Simulation summary

ZrCoNi4 (F-43m, no. 216), double counting: fixed, kelvin: 600 / PBEsol+DMFT at 600 K with a fixed double counting, paramagnetic / paramagnetic DMFT band gap 0.0 eV / maximum persistent local moment μ_loc (one Cartesian component, paramagnetic DMFT) 1.6 μ_B / highest DMFT-calculated instantaneous local moment along the quantization axis 1.84 μ_B